Formula  Symmetry  Case  Method  Remark  Highest Γ-point phonon frequency [cm⁻¹]
barium silver tin sulfide (BaAg2SnS4)  I222  -  SevenNet-0 (machine-learned potential)  without LO-TO splitting  300
Ga3In2As4Sb  Imm2  -  r2SCAN  without LO-TO splitting  255
Cs2TlPO4  Imm2  -  MACE-MPA-0 (machine-learned potential)  without LO-TO splitting  946
scandium aluminum nitride (ScAl2N3)  P-6m2  under uniaxial strain of -0.75% in the [1-100] direction  r2SCAN  without LO-TO splitting  799
Co-Pb compound CoPb2  I4/mcm  lattice parameters set to CoSn2 values  SevenNet-0 (machine-learned potential)  without LO-TO splitting  214
Zn4SSeTe2  Amm2  -  PBEsol  without LO-TO splitting  268
Ru3HgSiGe  I4/mmm  -  HSE06  without LO-TO splitting  353
cadmium manganese sulfide (Cd2MnS3)  P63mc  (11-20)-plane biaxial strain: +1%  HSE06  not the ground state; without LO-TO splitting  321